Crystal	Symmetry	Case	Method	Remark	Result
NaSr2InI4Br2	P1	-	r2SCAN	-	static dielectric constant 9
ordered Mg0.6Cd0.4Se	I-4m2	at the lattice parameters of Mg3Hg2Se5	PBEsol+D3	-	calculated smallest direct gap 1.660 eV
ordered Hf2.5Ti0.5Fe2Ni	I4/mmm	-	r2SCAN+rVV10	-	volume 15 Å³/atom
Zn3STe2	P-3m1	-	r2SCAN+D3(BJ)	-	density of states within about 0.2 eV of the Fermi level 0.303 states/eV per atom
LaHg3Si	Fmm2	-	PBEsol	-	volume 23 Å³/atom
LaInCN2O2	P3m1	-	LDA	-	electron effective mass 0.77 m_e
antiperovskite Co3MgC	Pm-3m	-	r2SCAN	doubtful: the cells may be in different spin or electronic states, so their differences needn't come from the stated change	volume 11 Å³/atom
BaGa3Mg	I4mm	-	PET-OMAD-S (machine-learned potential)	-	bulk modulus 41 GPa